First-principles data

- tetragonal CaHfN2 (I-42d, no. 122): r²SCAN total (electronic + ionic) dielectric constant 11
- cubic Mg3ZrIr4 (Im-3m, no. 229): GGA-PBEsol formation energy -0.5 eV atom⁻¹